PBEsol+D3(BJ) predicts that Sr3AlO (space group Pm-3m) has a density of electronic states g(E) within roughly 0.2 eV on either side of the Fermi level of 1.030 states/eV per atom.